Computed values

Calculations on the removal of one surface atom as GeF(g) on Ge(100)-(2×1), with one Cl on each dimer atom, after replacing 3.1 Cl per nm² by F (1.28 nm² cell) with RPBE//r²SCAN+rVV10 (remark: not checked against measurements; an upper bound) yield a removal energy (at the easiest site found, with any ligands taken from the surface) of 3.20 eV.
Calculations on the removal of one surface atom as NbCl(g) on initially bare NbN(100), after replacing 5.2 N per nm² by 3 Cl each (0.78 nm² cell) with rev-vdW-DF2//r²SCAN+rVV10 (remark: not checked against measurements; a rebuilt layer, which a real surface needn't reach; an upper bound; the slab may be too thin) yield a removal energy (at the easiest site found, with any ligands taken from the surface) of 5.60 eV.
Calculations on the removal of one surface atom as MgF2(g) on fluorinated MgO(111), with 13.1 bridging F per nm², after adsorbing 1.1 HF per nm² (0.92 nm² cell) with HSE06//r²SCAN+rVV10 (remark: not checked against measurements; an upper bound) yield a removal energy (at the easiest site found, with any ligands taken from the surface) of 5.01 eV.
Calculations on the removal of one surface atom as NH3(g) on rearranged form of bare β-Si3N4(0001), after adsorbing 18.7 H per nm² (1.50 nm² cell) with r²SCAN+rVV10 (remark: not checked against measurements; a rebuilt layer, which a real surface needn't reach; an upper bound) yield a removal energy (at the easiest site found, with any ligands taken from the surface) of 1.78 eV.
Calculations on the removal of one surface atom as CF4(g) on initially bare 4H-SiC(11-20), after adsorbing 22.4 F per nm² (1.07 nm² cell) with r²SCAN+rVV10 (remark: not checked against measurements; a rebuilt layer, which a real surface needn't reach; an upper bound) yield a removal energy (at the easiest site found, with any ligands taken from the surface) of 8.80 eV.
Calculations on the removal of one surface atom as RuI3(g) on clean Ru(0001) surface after uptake of 4.0 I atoms/nm² (simulation cell with a 0.76 nm² cross-section parallel to the surface) with r²SCAN+rVV10 (remark: not checked against measurements; an upper bound) yield a removal energy (at the easiest site found, with any ligands taken from the surface) of 11.17 eV.
With r²SCAN+rVV10, we obtain for the removal of one surface atom as AlCl3(g) on AlN (0001) face bearing H2O on one in four first-layer Al atoms and OH on all the others, once it has adsorbed 8.0 HCl/nm² (simulation cell with a 1.00 nm² cross-section parallel to the surface) (remark: not checked against measurements; a rebuilt layer, which a real surface needn't reach; an upper bound; the polar slab has an unscreened field; the starting surface has a lower form) a removal energy (at the easiest site found, with any ligands taken from the surface) of 3.36 eV.
With HSE06//r²SCAN+rVV10, we obtain for the removal of one surface atom as SiF4(g) on F-adsorbed Si(111) (θ = 5.2 F/nm², clean starting surface: 2×2 with adatoms and rest atoms) (simulation cell with a 1.53 nm² cross-section parallel to the surface) (remark: not checked against measurements; a rebuilt layer, which a real surface needn't reach; an upper bound) a removal energy (at the easiest site found, with any ligands taken from the surface) of 2.27 eV.
With rev-vdW-DF2//r²SCAN+rVV10, we obtain for the removal of one surface atom as PdO(g) on clean Pd(111) surface after uptake of 3.8 O atoms/nm² (simulation cell with a 0.79 nm² cross-section parallel to the surface) (remark: not checked against measurements; an upper bound; its electronic state is in doubt; r2SCAN+rVV10's magnetism here may be an artefact) a removal energy (at the easiest site found, with any ligands taken from the surface) of 5.77 eV.
With r²SCAN+rVV10, we obtain for the removal of one surface atom as Ni(g) on NiSi(010) (Pnma, b < a and b < c) with 14.2 N atoms per nm² adsorbed on the clean surface (simulation cell with a 1.13 nm² cross-section parallel to the surface) (remark: not checked against measurements; a rebuilt layer, which a real surface needn't reach; an upper bound; the starting surface has a lower form) a removal energy (at the easiest site found, with any ligands taken from the surface) of 4.86 eV.
With rev-vdW-DF2//r²SCAN+rVV10, we obtain for the removal of one surface atom as Rh(g) on clean Rh(100) surface after uptake of 0.9 H atoms/nm² (simulation cell with a 1.15 nm² cross-section parallel to the surface) (remark: not checked against measurements; an upper bound) a removal energy (at the easiest site found, with any ligands taken from the surface) of 6.77 eV.
Calculations on the removal of one surface atom as Ir(g) on clean Ir(100) surface after uptake of 3.4 O atoms/nm² (simulation cell with a 1.18 nm² cross-section parallel to the surface) with r²SCAN+rVV10 (remark: not checked against measurements; an upper bound) yield a removal energy (at the easiest site found, with any ligands taken from the surface) of 8.81 eV.
With HSE06//r²SCAN+rVV10, we obtain for the removal of one surface atom as SiCl(g) on initially bare Si0.5Ge0.5(100)-p(2×2) with buckled dimers after adsorption of 3.3 Cl per nm² (simulation cell with a 1.23 nm² cross-section parallel to the surface) (remark: not checked against measurements; an upper bound; one random arrangement of the alloy) a removal energy (at the easiest site found, with any ligands taken from the surface) of 4.56 eV.
With r²SCAN+rVV10, we obtain for the removal of one surface atom as ZrF4(g) on m-ZrO2(001) with 7.5 bridging OH nm⁻², after F substitution of 7.5 OH nm⁻² (simulation cell with a 1.07 nm² cross-section parallel to the surface) (remark: not checked against measurements; an upper bound) a removal energy (at the easiest site found, with any ligands taken from the surface) of 6.36 eV.
With r²SCAN+rVV10, we obtain for the removal of one surface atom as H2O(g) on pristine monoclinic HfO2(-111) slab after adding 10.7 HBr per nm² as adsorbate (simulation cell with a 1.31 nm² cross-section parallel to the surface) (remark: not checked against measurements; a rebuilt layer, which a real surface needn't reach; an upper bound) a removal energy (at the easiest site found, with any ligands taken from the surface) of 1.14 eV.
Calculations on the removal of one surface atom as CH(g) on diamond(100)-(2×1), with one H on each dimer atom, after adsorbing 1.0 O per nm² (1.01 nm² cell) with r²SCAN+rVV10 (remark: not checked against measurements; a rebuilt layer, which a real surface needn't reach; an upper bound) yield a removal energy (at the easiest site found, with any ligands taken from the surface) of 8.35 eV.